Within ωB97X-D3(BJ), the reactant-side complex in the gas-phase protolytic ligand exchange HfI4 + CH3C(O)OH → Hf(CH3C(O)O)I3 + HI (calculated as a singlet) is found to have a separation of the hydrogen and iodine atoms between which the reaction forms a bond of 2.44 Å and a Mayer bond order (MBO) of the H–I bond created during the reaction of 0.17.

the transition state of the gas-phase protolysis SiH2I2 + H2O2 → SiH2IOOH + HI (singlet path) was studied in ωB97X-D3(BJ), where its incipient H–I bond distance equals 2.02 Å and its Mayer bond order of the incipient H···I bond equals 0.42.